First-principles data

Compound & Symmetry & System & Theory & Remark & Result \\
\hline
Nb2CSe2 & R-3m & +1% biaxial strain in the (0001) plane & r2SCAN+D3(BJ) & - & a 3.354 angstrom; lattice parameter c 26.90 angstrom; mass per unit volume 6.764 g/cc; mean nearest-neighbour distance 2.400 angstrom; smallest first-neighbour distance of selenium 2.621 angstrom; longest Se bond length in the first coordination shell 2.621 angstrom \\
NiAu2 & Cmmm & - & SCAN+rVV10 & doubtful: it includes the strain energy of another functional's geometry & E$_{form}$ 0.10 eV/atom \\
Mn2IrO4 & P2/m & - & DFT (PBEsol) & - & elastic Debye temperature θ$_{D}$ 370.0 K \\
monoclinic SbB$_{3}$P$_{3}$As & Cm & - & PET-OMat-S (machine-learned potential) & without LO-TO splitting & top zone-centre optical mode 858 cm⁻¹ \\